Calculated properties

cubic Ru₃Ge (space group Fm3̄m) by PBEsol+SOC → magnetization M 0.4 Bohr magnetons per atom